First-principles data

chalcopyrite cadmium germanium arsenide was studied in HSE, where its calculated smallest direct gap equals 0.477 eV. In the lab, it shows a band gap of 0.53 eV (0 K).
AlGa3P2Sb2 (Pm) was studied in LDA (remark: doubtful: the gap is so narrow that the bands may be inverted), where its directionally averaged hole effective mass (harmonic mean) equals 0.129 m0.
Li3TaO4 (lithium orthotantalate) (C2/m) was studied in GGA-PBEsol, where its lowest optical phonon frequency at Γ (imaginary shown as negative) equals 102.0 cm^-1, its relative permittivity ε_r (electronic contribution, averaged over directions) equals 4.018 and its static refractive index n(0) averaged over directions equals 2.004.
Within GGA-PBEsol, Ag4S3O3 (P1) (biaxial ε_∥ = -2%, (100) plane) (remark: without LO-TO splitting) is found to have an ω_max(Γ) of 529 cm^-1.
WAs2 (tungsten diarsenide) (P6_3/mmc) was studied in AM05, where its atomic volume equals 18.7 Å3/atom.
Within MACE-MPA-0 (machine-learned potential), Sr2Pd3In (R-3m) is found to have a K_0 of 58 GPa.
Within r²SCAN, NbZn2 (I4/mmm) is found to have a formation energy from the elements of -0.13 eV per atom.
Within GGA-PBEsol, ZrTiVN3 (Imm2) is found to have an atomic volume of 9.9 Å3/atom.